Computed values

With r2SCAN shifted to the HSE06 gap, we obtain for rhombohedral PbCd2UO6 (R-3, No. 148) a refractive index at 589 nm (E ⊥ c) of 2.27 and an index of refraction along c at a wavelength of 589 nm of 2.28.

With r2SCAN+rVV10, we obtain for orthorhombic PuSI (Pmmn, No. 59) a spin splitting between the valence band edges of 1.72 eV and an onset of opposite-spin states above the bottom of the conduction band of 1.40 eV.

Calculations on Pd4Cu3Sb2 (C2/m) with r²SCAN yield a ΔHf of -0.23 eV per atom.

With r2SCAN shifted to the HSE06 gap, we obtain for Na6Sn2S7 (C2/c) a refractive index (589 nm, 44° from c) of 2.09, a RI at 589 nm (along b) of 2.15 and an index of refraction at 589 nm along a principal axis tilted 28° from a of 2.16.

Calculations on monoclinic NaSrCrF6 (P2_1/c, No. 14) with r2SCAN+U yield an E_above_hull of 0.0 meV per atom and a density of 3.72 g cm⁻³.

Calculations on monoclinic Sc2ZrTe4 (C2/m, No. 12) with r2SCAN+rVV10 yield an elastic stiffness C11 of 125 GPa, an elastic stiffness C12 of 41.2 GPa, an elastic stiffness C13 of 21.0 GPa, an elastic stiffness C22 of 89.1 GPa, an elastic stiffness C23 of 28.8 GPa and an elastic stiffness C33 of 104 GPa.

Calculations on Sc6CrRh5 (Immm) with r²SCAN yield a N(EF) of 0.26 per eV per atom.

With r²SCAN, we obtain for skutterudite PrOs4P12 an ε2^inter(0.5 eV) of 21, an ε2^inter(0.75 eV) of 9.6, an ε2^inter(1 eV) of 4.6, an ε2^inter(1.25 eV) of 4.3, an ε2^inter(1.5 eV) of 4.0 and an ε2^inter(2 eV) of 13.